CsAuICl (space group Cm) / GGA-PBEsol / direction-averaged hole mass m_h (harmonic mean): 1.527 m_e
AlSeCl₇ (space group P1, triclinic), at 4 GPa / rVV10 (remark: without LO-TO splitting) / highest-frequency Γ mode without LO–TO splitting: 535 cm^-1
half-Heusler TaFeSb (space group F4̄3m, cubic), +1.6% biaxial strain parallel to (111) / r2SCAN+rVV10 / energy difference ΔE with respect to the unstrained lattice: 8.484 meV atom⁻¹ / average in-plane stress (σ_xx + σ_yy)/2 (tensile > 0): 4.872 GPa
KLiO (space group P4/nmm, tetragonal) / r²SCAN / lowest optical phonon frequency at Γ (imaginary shown as negative): 131.3 cm^-1
GaAl₂As₂Sb (space group Imm2, orthorhombic), +2.4% biaxial strain parallel to (010) / r²SCAN / longest Al bond length in the first coordination shell: 2.678 Å / ε_zz (z normal to the (010) plane): -1.204 %
LaMnSbO₆ (space group P312, trigonal), -1% biaxial strain parallel to (101̄0) / r²SCAN / cell volume per atom: 13.1 Å³/atom
K3F2Cl (space group Immm) / GGA-PBEsol / cell volume per atom: 23.5 Å³/atom
TlScCdF₆ (space group P312, trigonal) / DFT-LDA (remark: doubtful: it relaxed to a cell whose proportions differ from the given one's by over 8%) / direction-averaged hole mass m_h (harmonic mean): 1.656 m_e
Mg2AlNbO6 (space group I4/m) / GGA-PBEsol / lowest optical phonon frequency at Γ (imaginary shown as negative): -251.3 cm^-1 / ⟨ε_∞⟩: 4.616 / isotropically averaged refractive index n(λ → ∞): 2.149 / extraordinary minus ordinary refractive index: -0.007
MgLu₃O (space group Pmmm, orthorhombic), using the MgSc₃O cell parameters / r²SCAN / N(E) within ~0.2 eV of E_F: 0.613 states/eV per atom / free-carrier plasma energy averaged over all directions: 4.065 eV / ⟨ρλ⟩ (orientational average): 13.60 10⁻¹⁶ Ω m²
Na₂LaYSe₄ (space group P2/m, monoclinic) / r2SCAN+D3(BJ) / computed band gap: 2.40 eV
MgHg₃Se₃Te (space group Pmm2, orthorhombic) / GGA-PBEsol / formation enthalpy: -0.43 eV/atom
CsRbNaAlH₆ (space group F4̄3m, cubic), -1% biaxial strain parallel to (001) / AM05 / energy difference ΔE with respect to the unstrained lattice: 0.433 meV atom⁻¹ / average in-plane stress (σ_xx + σ_yy)/2 (tensile > 0): -0.464 GPa
BaNi2Si2O7 (space group I4/mmm) / HSE (remark: not the ground state) / computed band gap: 3.65 eV
Cu₃GaS₄ (space group I4̄2m, tetragonal) / r2SCAN+D3(BJ)-ATM+SOC / N(E) within ~0.2 eV of E_F: 0.646 states/eV per atom
FrKAg₂Te₂ (space group P3̄m1, trigonal) / PET-MAD-S 1.6 (machine-learned potential) / bulk modulus B_0: 24 GPa